Crystal	Symmetry	System	Functional	Remark	Highest optical phonon frequency at Γ [cm-1]
NbTe2Br2	P-1	+1.5% biaxial strain in the (001) plane	rVV10	without LO-TO splitting	246